{"compound": "Cd5BeS3Se3", "space_group": "P3m1", "method": "r2SCAN meta-GGA", "hole effective mass mh* harmonically averaged over directions [mₑ]": 0.419}
{"compound": "Ir7Ge2Si2", "space_group": "P3m1", "method": "r2SCAN meta-GGA", "average volume per atom [Å³ per atom]": 15}
{"compound": "Al5AgMoNb", "space_group": "Pmm2, orthorhombic", "method": "AM05", "theoretical band gap [eV]": 0.0}
{"compound": "FeMo4Hf5", "space_group": "P4/mmm, tetragonal", "method": "SevenNet-l3i5 (machine-learned potential)", "VRH shear modulus G [GPa]": 23.85, "E_Hill [GPa]": 68.41, "second-order elastic constant C11 [GPa]": 230.9, "second-order elastic constant C12 [GPa]": 144.1, "second-order elastic constant C13 [GPa]": 148.6, "second-order elastic constant C33 [GPa]": 217.6}
{"compound": "SmNaCs2Cl6", "space_group": "Fm-3m, cubic", "method": "r2SCAN-L", "average volume per atom [Å³ per atom]": 31}
{"compound": "Cu7Pt5", "space_group": "Cmmm, orthorhombic", "method": "SevenNet-l3i5 (machine-learned potential)", "enthalpy of formation [eV atom⁻¹]": -0.1}
{"compound": "TiTa3C2Si2", "space_group": "P3m1, trigonal", "method": "HSEsol", "average volume per atom [Å³ per atom]": 13}
{"compound": "C10H12N2O4", "space_group": "P-1, triclinic", "method": "TASK", "remark": "doubtful", "electron effective mass m* [mₑ]": 3.42}
{"compound": "MoV3Ge8", "space_group": "Immm, orthorhombic", "method": "r2SCAN meta-GGA", "a-axis lattice constant [Å]": 4.634, "b [Å]": 8.178, "lattice constant c [Å]": 9.261, "density [g cm⁻³]": 7.853, "mean distance to the closest neighbouring atom [Å]": 2.642}
{"compound": "Bi2Ag2NaRb3", "space_group": "Pm, monoclinic", "method": "DFT (PBEsol)", "remark": "without LO-TO splitting", "highest phonon wavenumber at q = 0 (without LO–TO splitting) [cm⁻¹]": 172}
{"compound": "GeSi4C", "space_group": "Imm2, orthorhombic", "system": "+1.6% [010] uniaxial strain", "method": "PET-OMat-S (machine-learned potential)", "average volume per atom [Å³ per atom]": 17}
{"compound": "ZnHg2PbTe4", "space_group": "R3m, rhombohedral", "method": "r2SCAN meta-GGA", "electronic density of states near the Fermi level (within about 0.2 eV) [states/eV per atom]": 0.342}
{"compound": "C4H6N6S3", "space_group": "C2/c, monoclinic", "method": "r2SCANh", "theoretical band gap [eV]": 2.7}
{"compound": "Hf2OCl5", "space_group": "I4/mmm, tetragonal", "system": "-1% equibiaxial strain in (001)", "method": "DFT (PBEsol)", "theoretical band gap [eV]": 0.0}
{"compound": "WPt6Ti5", "space_group": "Cmmm", "method": "vdW-DF2", "electronic density of states near the Fermi level (within about 0.4 eV) [states/eV per atom]": 0.865}
{"compound": "Al4Ni2CuIr", "space_group": "R-3m, rhombohedral", "method": "DFT (PBEsol)", "B0 [GPa]": 177}
{"compound": "Sr3TiGeO7", "space_group": "I4mm", "system": "on the lattice of Sr3TiSnO7", "method": "r2SCAN+rVV10", "electron effective mass m* [mₑ]": 0.69}
{"compound": "AgMo", "space_group": "Pm-3m, cubic", "method": "EAM (force field)", "remark": "without LO-TO splitting", "highest phonon wavenumber at q = 0 (without LO–TO splitting) [cm⁻¹]": 194}
{"compound": "W2N", "space_group": "P-31m, trigonal", "method": "MACE-MPA-0 (machine-learned potential)", "VRH shear modulus G [GPa]": 87.78, "E_Hill [GPa]": 238.5, "second-order elastic constant C11 [GPa]": 378.3, "second-order elastic constant C12 [GPa]": 210.9, "second-order elastic constant C13 [GPa]": 250.0, "second-order elastic constant C33 [GPa]": 350.1, "expt.": "W2N (fcc, Fm-3m): Young's modulus = 388 GPa (N-deficient film, residual compressive stress 1.78 GPa)"}
{"compound": "P", "space_group": "Pa-3", "system": "at 6 GPa", "method": "rev-vdW-DF2", "remark": "doubtful", "electronic density of states near the Fermi level (within about 0.4 eV) [states/eV per atom]": 0.359}
{"compound": "FeCo9Ni2", "space_group": "P3m1", "method": "DFT (PBEsol)", "enthalpy of formation [eV atom⁻¹]": 0.0}
{"compound": "Sn3Pt2Te10", "space_group": "P-3m1", "method": "r2SCAN meta-GGA", "remark": "doubtful: it includes the strain energy of another functional's geometry", "enthalpy of formation [eV atom⁻¹]": -0.3}
{"compound": "K2Se5", "space_group": "C2/m", "system": "at 1 GPa", "method": "HSE06 hybrid DFT", "theoretical band gap [eV]": 1.5}
{"compound": "Hf2Cr2C3", "space_group": "R3m, rhombohedral", "system": "-1% equibiaxial strain in (10-10)", "method": "r2SCAN meta-GGA", "average volume per atom [Å³ per atom]": 11}
{"compound": "Rn", "space_group": "Fm-3m", "method": "r2SCAN+D4+SOC", "average volume per atom [Å³ per atom]": 66}
{"compound": "GaLa2O2", "space_group": "I4/mmm, tetragonal", "method": "MACE-MPA-0 (machine-learned potential)", "B0 [GPa]": 49}
{"compound": "PtPd", "space_group": "Pmmn", "method": "PBEsol+DMFT", "largest screened d-shell local moment in the paramagnetic phase [Bohr magnetons]": 0.082, "max. instantaneous d moment [Bohr magnetons]": 0.757, "quasiparticle mass renormalization": 1.059}
{"compound": "MgGe2O5", "space_group": "P-1", "method": "DFT (PBEsol)", "lowest optical phonon frequency at Γ (imaginary shown as negative) [cm⁻¹]": 133.4, "average high-frequency dielectric constant": 3.849, "n_avg (long-wavelength limit, mean over directions)": 1.962}
{"compound": "NiTa4", "space_group": "Fmmm, orthorhombic", "method": "DFT (PBEsol)", "electronic density of states near the Fermi level (within about 0.2 eV) [states/eV per atom]": 1.118}
{"compound": "Ni3PtFe2", "space_group": "P4/mmm, tetragonal", "system": "-2.4% equibiaxial strain in (001)", "method": "DFT (PBEsol)", "electronic density of states near the Fermi level (within about 0.2 eV) [states/eV per atom]": 0.983, "spin polarization near EF [%]": -42.87, "maximum atom-resolved spin moment [Bohr magnetons]": 2.610, "energy relative to the unstrained structure [meV/atom]": 13.91, "average in-plane stress (tensile positive) [GPa]": -8.749}
{"compound": "In3AlN3As", "space_group": "Pm, monoclinic", "method": "PET-OMAD-S (machine-learned potential)", "remark": "doubtful: it includes the strain energy of another functional's geometry", "enthalpy of formation [eV atom⁻¹]": -0.2}
{"compound": "BaZnC2O6", "space_group": "R-3m", "method": "MACE-MPA-0 (machine-learned potential)", "remark": "without LO-TO splitting", "highest phonon wavenumber at q = 0 (without LO–TO splitting) [cm⁻¹]": 1363}